DFT results

Zn2GeP2Br2 (C2, no. 5) by PET-OMat-S+D3(BJ) (machine-learned potential) → lowest q = 0 optical phonon frequency ν_opt (minus sign if imaginary) 68.53 cm⁻¹
YLuTa2O8 (P2) by MACE-MPA-0 (machine-learned potential) → lowest q = 0 optical phonon frequency ν_opt (minus sign if imaginary) 56.64 cm⁻¹
ordered Cd0.5Hg0.5Te (P3m1, no. 156), (0001) plane strained biaxially by +1.5% by Stillinger-Weber (force field) → lowest q = 0 optical phonon frequency ν_opt (minus sign if imaginary) 45.16 cm⁻¹
Ta2VTi2C5 (R-3m, no. 166) by PET-MAD-S 1.6 (machine-learned potential) → lowest q = 0 optical phonon frequency ν_opt (minus sign if imaginary) 87.73 cm⁻¹
Sn2Cd2SeTe3 (P4/mmm, no. 123) by MACE-MPA-0 (machine-learned potential) → lowest q = 0 optical phonon frequency ν_opt (minus sign if imaginary) -52.56 cm⁻¹
beta-MoGe2 (I4/mmm), +0.5% biaxial strain in the (001) plane by PET-OMat-S (machine-learned potential) → lowest q = 0 optical phonon frequency ν_opt (minus sign if imaginary) 168.5 cm⁻¹
Mn2ThSi2 (I4/mmm, no. 139) by DFT (PBEsol) (remark: not the ground state) → lowest q = 0 optical phonon frequency ν_opt (minus sign if imaginary) 141.3 cm⁻¹
Ga6Al2NAs7 (P3m1) by GFN1-xTB (tight binding) → lowest q = 0 optical phonon frequency ν_opt (minus sign if imaginary) 25.58 cm⁻¹
Pb3SSe2 (P-3m1, no. 164) by DFT (PBE) → lowest q = 0 optical phonon frequency ν_opt (minus sign if imaginary) 39.99 cm⁻¹
NbTiPb2Se6 (P-3m1, no. 164) by PET-OMAD-S (machine-learned potential) → lowest q = 0 optical phonon frequency ν_opt (minus sign if imaginary) -88.50 cm⁻¹
W2SSeTe2 (P3m1, no. 156), (0001) plane strained biaxially by +3% by rev-vdW-DF2 → lowest q = 0 optical phonon frequency ν_opt (minus sign if imaginary) 22.38 cm⁻¹
TiO2 (P3221, no. 154), (0001) plane strained biaxially by +1.6% by Buckingham (force field) → lowest q = 0 optical phonon frequency ν_opt (minus sign if imaginary) 60.47 cm⁻¹